Simulation summary

PBE spin-spin tensor predicts that 3C-SiC:NV⁻ (Sn+Sn cap, C side, strain (+2, −1.3, −2)%) has a zero-field splitting D of 1211 MHz and a rhombic splitting E of 562 MHz.